Simulation summary

With EAM (force field), we obtain for Pd3Pt3Cu2 (space group Immm) a bulk modulus of 215 GPa.
Calculations on C$_{2}$N$_{2}$Nb$_{3}$V (space group P3m1, no. 156) with GGA-PBEsol yield a bulk modulus of 308 GPa.
With PET-OMat-S (machine-learned potential), we obtain for Al$_{2}$HfPd$_{4}$Ti (space group P$\bar{6}$m2, no. 187) a bulk modulus of 147 GPa.
With SevenNet-0 (machine-learned potential), we obtain for BaHfO$_{8}$Sb$_{2}$ (space group P$\bar{3}$m1, no. 164) a bulk modulus of 50 GPa.
With PET-OMAD-S (machine-learned potential), we obtain for C$_{5}$Si$_{3}$W$_{2}$ (space group R3m, no. 160) a bulk modulus of 229 GPa.
Calculations on CsRb3K2As2 (space group P3m1) with PET-OMAD-S (machine-learned potential) yield a bulk modulus of 13 GPa.
With GGA-PBEsol, we obtain for CNVW (space group Pmn2$_{1}$, no. 31) a bulk modulus of 377 GPa.
Calculations on Ta3Pd2 (space group I4/mmm) with GGA-PBEsol yield a bulk modulus of 219 GPa.